DFT results

At the r²SCAN level, In2Ga3As5 (space group Imm2, No. 44) (ε_biax = +1% in the (001) plane) shows a maximum first-shell bond length around arsenic of 2.646 Å and an out-of-plane strain ε⊥ for the (001) orientation of -0.976 %. According to r2SCAN+D3(BJ), C4H6As10 (space group P21/c) (at 0.5 GPa) has a maximum first-shell bond length around arsenic of 1.929 Å and a volumetric strain of -4.292 %. According to HSE, CsTaAs2O8 (space group C2/m, No. 12) (ε_biax = +1% in the (010) plane) has a maximum first-shell bond length around arsenic of 1.705 Å and an out-of-plane strain ε⊥ for the (010) orientation of -0.304 %. At the r²SCAN level, Al3B4N6As (space group R3m, No. 160) ((0001) biaxial strain, ε∥ = +1.6%, ε⊥ = 0) (remark: doubtful: a label or description may not fit the structure that was computed) shows a maximum first-shell bond length around arsenic of 1.954 Å. According to r²SCAN, In5GaAs3Sb3 (space group Pmm2, No. 25) (ε_biax = -0.75% in the (100) plane) has a maximum first-shell bond length around arsenic of 2.670 Å and an out-of-plane strain ε⊥ for the (100) orientation of 0.567 %. At the HSE level, Al4PAsSb2 (space group Cm, No. 8) (+1.5% uniaxial deformation along [001]) shows a maximum first-shell bond length around arsenic of 2.492 Å and an average transverse strain of -0.364 %. At the r²SCAN level, In3AlN3As (space group Pm) (-1.2% biaxial strain in the (100) plane) shows a maximum first-shell bond length around arsenic of 2.578 Å and an out-of-plane strain ε⊥ for the (100) orientation of 0.757 %.